Calculated properties

diamond cubic Si (Fd-3m), interstitial Li next to interstitial O, charge +1, Cs symmetry, local vibrational mode: the highest of 4 | PBEsol at r2SCAN's lattice | ω_harm (64-site cell, 1 k-point) 1016 cm-1
quartz (SiO₂) (P3₂21), substitutional C impurity at the O site adjacent to a substitutional Mg impurity at the Si site (CO–MgSi), charge 0, C1 symmetry, local vibrational mode: the only one, mainly a stretch of O-C | RPBE at r2SCAN's lattice (remark: its lab check passed, but had no case like this; the ground state's spin is unsure; may lie within the host's longitudinal optical band) | wave number within the harmonic approximation 1279 cm-1